First-principles data

Task: estimate the ωB97M-V//ωB97X-D3(BJ) result for gaseous NiBr(NH2) (name: amidobromonickel) (remark: spin-contaminated; lacks the spin-orbit correction).
Answer: N 2p character of the orbital vacated on vertical ionization 91 %, Ni 3d character of the orbital vacated on vertical ionization 7 % and RMS radius of the orbital vacated by vertical ionization 1.2 angstrom

Task: estimate the rev-vdW-DF2 result for adsorbed layer of Al atoms on Mo(321) (1.11 nm² cell) (remark: not checked against measurements).
Answer: mean formation energy per adsorbate at 0.9 per nm², against Al(s) -1.28 eV, mean formation energy per adsorbate at 5.4 per nm², against Al(s) -1.46 eV, mean formation energy per adsorbate at 10.8 per nm², against Al(s) -1.16 eV and mean formation energy per adsorbate at 16.2 per nm², against Al(s) -0.81 eV

Q: What does scalar-relativistic LDA give for an isolated system of one neutral strontium atom and one neutral barium atom (lowest electronic state found, relative to the separate atoms) (remark: not checked against measurements)?
A: The interatomic potential energy U(r) at r = 1.4 Å is 65.66 eV, the interatomic potential energy U(r) at r = 1.5 Å is 46.65 eV, the interatomic potential energy U(r) at r = 1.6 Å is 33.59 eV, the interatomic potential energy U(r) at r = 1.8 Å is 17.37 eV, the interatomic potential energy U(r) at r = 2 Å is 8.950 eV and the interatomic potential energy U(r) at r = 2.2 Å is 4.658 eV.

Q: What does HSE06 (partly with r2SCAN force constants) + T-matrix and Boltzmann transport give for the point defect Sc(Zn) in ZnInGaO4 [R3m, #160] (ordered model, charge +1, no free-carrier scattering, 1e20 defects/cm³) (remark: the same calculation in r2SCAN missed its lab check on dopants that give free carriers; the real, disordered material conducts heat much less well)?
A: The avg. phonon-defect scattering rate (ΔM only, f = 0.5 THz) is 0.00047 ns⁻¹, the avg. phonon-defect scattering rate (ΔM only, f = 1 THz) is 0.0077 ns⁻¹, the avg. phonon-defect scattering rate (ΔM only, f = 1.5 THz) is 0.041 ns⁻¹, the avg. phonon-defect scattering rate (ΔM only, f = 2 THz) is 0.15 ns⁻¹, the avg. phonon-defect scattering rate (ΔM only, f = 3 THz) is 1.9 ns⁻¹ and the avg. phonon-defect scattering rate (ΔM only, f = 4 THz) is 7.4 ns⁻¹.

Q: What does r2SCAN+rVV10//rev-vdW-DF2 give for the reaction ZnF* → Zn* + F* on W(110) (remark: the same calculation in rev-vdW-DF2 missed its lab check)?
A: The E_a from the adsorbed reactant is 0.18 eV.

Q: What does ωB97X-D3(BJ) give for gaseous TiCl(NH2)3⁺ (doublet, cation of: triamidochlorotitanium)?
A: The net Hirshfeld charge on the Ti atom is 0.64 e, the net Hirshfeld charge on the Cl atom is -0.08 e, the lowest charge on any coordinated NH2 group from Hirshfeld population analysis is 0.04 e, the most positive Hirshfeld fragment charge of an amido ligand is 0.34 e, the Hirshfeld spin density on Ti is -0.07 and the Hirshfeld spin density on Cl is 0.01.

Q: What does rev-vdW-DF2//r2SCAN+rVV10 give for MoOCl4 adsorbed on methylated amorphous SiO2 as a model for SiOCH, with 2.8 Si–CH3 nm⁻² and 1.4 OH nm⁻² (1.45 nm² cell) (remark: not checked against measurements; one patch of a glass that a learned potential made; the slab may have a lower form)?
A: The ΔE_ads for the molecularly adsorbed state (negative = stable) is -0.66 eV.

Task: estimate the HSE06 ΔSCF result for an Al atom (bonded to 4 O at 1.74 to 1.79 Å; 4.3 Å into the amorphous Al2O3 from the interface) in a stack of Al2O3 on As-terminated GaAs(001) (remark: atoms' shifts narrowly missed their lab check; one small model of the interface; the frozen core made Al's shifts 12% off in test molecules).
Answer: Al 2p core-level shift with respect to the mean binding energy in the a-Al2O3 interior -0.63 eV

Q: What does rev-vdW-DF2 give for the reaction RuCp2* → Ru(Cp)* + (Cp)* on Ru(0001) precovered with 10.1 H per nm² (1.59 nm² cell) (remark: this method missed its lab check on clean surfaces' barriers; the search may have missed a lower arrangement of the layer; DFT didn't follow the whole path; the clean surface's value is doubtful)?
A: The change in transition-state energy from the clean surface, with both energies relative to the gas is 0.41 eV.

Task: estimate the ωB97X-D3(BJ) result for gaseous BBr3(SMe2)⁺ (doublet, in loosely held pieces, cation of: tribromo(dimethyl sulfide)boron) (remark: DFT may falsely share the charge between the ion's pieces).
Answer: minimum B-Br distance 1.859 angstrom and B–S distance 3.733 angstrom

Task: estimate the HSE06 result for the Ge-O• defect near the GeO2/Ge(001) interface in interface model 2 (4.3 Å into the amorphous GeO2 from interface 2) (remark: one site in one model; shallow levels aren't counted).
Answer: thermodynamically stable charge state across the entire band gap of Ge -1 e

Task: estimate the r2SCAN on HSE06 geometries result for a H(i)-V(Sr) pair in antiferrodistortive SrTiO3 (charge 0, spin 1/2, about C1 symmetry, nucleus: H with 1 O at 0.97 Å, part of the defect, 3.6 Å from the atom with the most spin) (remark: this charge is never the stable one; some of the distortion may be the host's own).
Answer: isotropic ¹H HFCC a_iso 0.01 MHz, electron–nuclear dipolar coupling A_dip of ¹H (A∥ = A_iso + 2A_dip) 1.23 MHz and local spin population from Voronoi analysis -0.001 electrons

Q: What does RPBE//rev-vdW-DF2 give for the reaction C2H5* → CH3CH* + H* on Si-terminated hexagonal MoSi2(10-11)?
A: The E_a from the adsorbed reactant is 1.02 eV.

Q: What does PBEsol give for polar orthorhombic (Pca21) ZrO2 with Zn on 3.12% of the cation sites and compensating vacancies on 1.56% of the O sites (stress-free, one quasi-random Zr31ZnO63 cell) (remark: not checked against measurements)?
A: The B_H is 198 GPa and the Hill-averaged shear modulus is 95 GPa.

Q: What does unimolecular rate theory on r2SCAN-D4//PBE0-D3(BJ) give for gaseous Al(CH3O)(CH3)2 (10 Pa in 100 Pa of N2) (remark: the same calculation in ωB97M-V missed its lab check on main-group rates)?
A: The log10 of the total unimolecular decomposition rate constant in s⁻¹ at 100 °C, one-step channels is -15.1, the log10 of the total unimolecular decomposition rate constant in s⁻¹ at 200 °C, one-step channels is -8.2, the log10 of the total unimolecular decomposition rate constant in s⁻¹ at 300 °C, one-step channels is -4.1, the log10 of the total unimolecular decomposition rate constant in s⁻¹ at 400 °C, one-step channels is -1.5 and the decomposition temperature at a total one-step unimolecular rate of 0.01 s⁻¹ is 380 °C.

Q: What does LDA give for TiO2 in its rutile form ((111) film at -2% biaxial strain, space group C2/m) (remark: not checked against measurements)?
A: The calculated band gap is 1.84 eV.

Task: estimate the r2SCAN result for an O atom (bonded to 1 Ga and 2 Zn; 3.46 Å from the defect) at an O vacancy (charge 0; the missing O was bonded to 2 Ga and 1 Zn; nearest metals Ga at 1.3 Å, Ga at 1.7 Å, Zn at 2.3 Å, Ga at 3.1 Å and Zn at 3.1 Å) in amorphous In-Ga-Zn oxide (In:Ga:Zn = 1:3:6) (remark: not checked against measurements; a learned potential made the glass; with the core hole its sign may differ).
Answer: initial-state ΔBE(O 1s) vs. the O mean in the defect-free film -0.27 eV and initial-state contribution to the O 1s binding energy shift, referenced to the same atom with no defect present -0.15 eV

Task: estimate the transition-state theory on r2SCAN+rVV10 result for the reaction MoCl5 → MoCl4* + Cl* at a full inhibitor layer of bis(dimethylamino)dimethylsilane (bound by SiMe2(NMe2)2 → SiC4H12N* + C2H6N*; 1.1 per nm²) on clean TiN(100) (1.78 nm² cell, gas at 10 Pa) (remark: not checked against measurements; from a constrained structure, not a true saddle; other bonds change too; with estimated vibrations).
Answer: activation energy of the reaction from the adsorbed state, from the local Arrhenius slope at 400 °C 0.11 eV, log10 of the prefactor of the reaction from the adsorbed state in s⁻¹ at 400 °C 13.2, log10[k(400 °C)/s⁻¹] for the adsorbed precursor state reacting 12.3, common logarithm of the rate coefficient for the reverse process (per second) at 400 °C 12.2 and base-10 logarithm of the per-site forward rate in s⁻¹ at 400 °C, assuming no reverse reaction 4.1

Q: What does r2SCAN give for a Si(As)-O(As) pair in GaAs (charge 0) (remark: such values missed their lab check; one k-point can split like atoms by about 0.3 eV)?
A: The initial-state As 3d BE shift vs. the perfect crystal (avg. of 2 atoms, 4.3 Å from defect center) is 0.08 eV, the mean As 3d BE shift vs. defect-free bulk in the initial-state approximation (2 atoms 5.1 Å from the defect centre, lower-valued of 2 groups at this distance) is 0.01 eV, the average initial-state As 3d core-level shift (CLS, binding-energy scale) from pristine bulk for 2 atoms in the shell 5.1 Å from the defect center, higher in value of the shell's 2 environments is 0.11 eV and the As 3d binding energy shift relative to defect-free bulk in the initial-state approximation (single atom 5.8 Å from the defect centre) is 0.04 eV.

Task: estimate the HSE06 result for wurtzite AlN with Ca on 2.08% of the cation sites and O on 2.08% of the anion sites (stress-free, one quasi-random Al47CaN47O cell) (remark: this method missed its lab check).
Answer: calculated band gap (counting any defect levels) 5.26 eV

Q: What does r2SCAN+rVV10 give for a surface Co atom (bonded to 9 Co, and to N of the adsorbate; level with the adsorbate-free surface's top heavy atom; one of 2 alike) beside reacted NF3 (split into N (on Co) and 3 × F (on Co)) on pristine Co(0001) (coverage 1.19 per nm²) (remark: other products may be lower)?
A: The Co-Co bond length (min) is 2.37 angstrom, the longest Co-Co bond distance is 2.70 angstrom and the interatomic distance of the Co-N bond (substrate to adsorbate) is 1.76 angstrom.

Q: What does r2SCAN give for a Ga atom (bonded to 4 O; 3.42 Å from the defect) at interstitial H (charge -1; as H on metal; nearest metals Ga at 1.6 Å, Ga at 2.5 Å, Zn at 2.8 Å, Zn at 2.9 Å and Zn at 3.4 Å) in amorphous In-Ga-Zn-O (In:Ga:Zn = 1:3:2) (remark: not checked against measurements; a learned potential made the glass; usually not the lowest form at this charge; includes a lasting rearrangement of the glass; without the cell's charged background, about 0.2 eV higher per unit of positive charge; with the core hole its sign may differ)?
A: The initial-state ΔBE(Ga 1s) vs. the Ga mean in the defect-free film is -0.05 eV and the initial-state contribution to the Ga 1s binding energy shift, referenced to the same atom with no defect present is -0.11 eV.

Task: estimate the r2SCAN result for an extra Ru atom in amorphous Ta2O5 (charge +1, mean over cells' lowest sites) (remark: a learned potential made the glass).
Answer: net atomic charge of Ru from Bader analysis 0.92 e and total magnetic moment 1 μ_B

Q: What does LAK on r2SCAN geometries give for a Ga atom (neighbours O at 1.82, 1.86, 1.99 and 2.03 Å; nearest metal Ga at 2.81 Å; 1.82 Å from the defect) at an O vacancy (charge +1; the missing O was bonded to 3 Ga; nearest metals Ga at 1.6 Å, Ga at 1.8 Å, Ga at 2.1 Å, Ga at 3.2 Å and Ga at 3.9 Å) in amorphous In-Ga mixed oxide with a molar In-to-Ga ratio of 1:5 (remark: not checked against measurements; a learned potential made the glass; the isotropic part lacks core polarization; this form is never the stable one in HSE06)?
A: The ⁶⁹Ga isotropic hyperfine coupling constant is 604 MHz, the ⁶⁹Ga principal hyperfine coupling (smallest in magnitude) is 563 MHz, the intermediate-magnitude principal value of the ⁶⁹Ga hyperfine tensor is 564 MHz and the largest-magnitude ⁶⁹Ga A-tensor principal component is 683 MHz.